Simulation summary

r2SCAN meta-GGA gives In diffusion via vacancies in tantalum(III) nitride (TaN) [P-62m] (on the Ta sublattice, in a pair with one Ta vacancy) a Bader charge on In in the most stable configuration of 0.97 e, an In magnetic moment in the lowest-energy configuration of 0 μ_B, a relaxation volume Ω_rel of the lowest-energy state of 0.2 Å3 and a shortest In-N distance in the lowest-energy state of 2.17 Å.